DFT results

- low-density a-InGaZnO4 model with ρ = 5.53 g·cm⁻³, O atom (bonded to 2 In, 1 Ga and 1 Zn; to 1 Ga and 2 Zn without the defect; 2.58 Å from the defect) at interstitial H (charge -1; as H on metal; nearest metals Ga at 1.7 Å, Zn at 1.8 Å, Zn at 2.1 Å, Zn at 3.3 Å and Ga at 3.7 Å): LAK on r²SCAN geometries (remark: such values missed their lab check; a learned potential made the glass; usually not the lowest form at this charge; includes a lasting rearrangement of the glass) ¹⁷O C_Q 3.96 MHz